First-principles data

formula & space group & system & theory & remark & result \\
\hline
ScW2Fe9 & R-3m & - & PBEsol & - & spin polarisation of the electronic states near the Fermi level -2.33 %; largest on-site spin moment 1.645 Bohr magnetons \\
MgNiSi & I4/mmm & neutral Si vacancy, 30-atom cell & r2SCAN & - & mean outward displacement of first-shell atoms from the defect site -0.006 Å; max. displacement of host atoms 0.105 Å \\
Rh3Ni4 & I4/mmm & - & PBEsol & - & elastic stiffness c13 197.4 GPa; elastic stiffness c33 291.3 GPa; elastic stiffness c44 166.2 GPa; largest on-site spin moment 0.684 Bohr magnetons; Poisson's ratio (Hill) 0.292; isotropic aggregate V$_{P}$ 6.063 km s⁻¹ \\
Y$_{2}$VIr$_{3}$ & R$\bar{3}$m & neutral Ir-on-vanadium antisite (Ir$_{\mathrm{V}}$), 24-atom cell, μ$_{i}$ = μ$_{i}$(pure element) & SevenNet-0 (machine-learned potential) & - & energy of formation -1.0 eV \\
La2TiIr3Si4 & P-4m2 & neutral Ir vacancy (5-fold site), 30-atom cell, from the pure elements & HSE06 & doubtful: it includes the strain energy of another functional's geometry & energy of formation 2.3 eV \\
YNi4B & P6/mmm & C substituting for B, 16.7% C & r2SCAN & - & a 4.949 Å; lattice parameter c 6.867 Å; doped-site bond distance d$_{avg}$, averaged over the 6 nearest neighbours 1.976 Å; volume change per atom -0.269 % \\
Ca6Zn5Ga & Cmmm & (010) surface, 7.6 Å film & vdW-DF & doubtful: it includes the strain energy of another functional's geometry & specific surface energy 0.9 J/m² \\
Mg3ZnS4 & P-43m & Cl substituting for S, 1 in 16 & PBEsol+D3(BJ) & - & calculated maximum gap around the Fermi energy 2.834 eV; calculated energy of the lowest unoccupied state relative to the highest occupied state 0.000 eV \\
Ag$_{2}$SiS$_{3}$(100) & Cmc2$_{1}$ & d$_{slab}$ = 17.1 Å & PBEsol & - & ionisation energy 5.6 eV \\
SnGe$_{3}$Si$_{12}$ & P1 & - & MS0 & - & calculated maximum gap around the Fermi energy 0.281 eV; calculated energy of the lowest unoccupied state relative to the highest occupied state 0.281 eV \\
ScIrGa(10$\bar{1}$0) & P$\bar{6}$2m & d$_{slab}$ = 6.1 Å & vdW-DF-C09 & - & average DOS within approximately ±0.2 eV of the Fermi level 0.602 states/eV per atom \\
Sc2GaAlN4 & Pm & neutral Sc-on-Al antisite, 32-atom cell, from the pure elements & PBEsol & - & energy of formation -0.4 eV \\